Calculated properties

With PBEsol, we obtain for anti-site disordering in Al-Ca compound Al₄Ca (I4/mmm) (degree of long-range order η = 0.00, 1 for perfect order, 0 for a random alloy) (remark: the lattice partly rebuilt itself on relaxing; a cell changed shape, which a film might not allow) a typical Ca–Ca NN distance of 3.63 angstrom, a typical distance d(Ca–Al) to the closest Al atom of 3.06 angstrom and a typical Al–Al NN distance of 2.67 angstrom.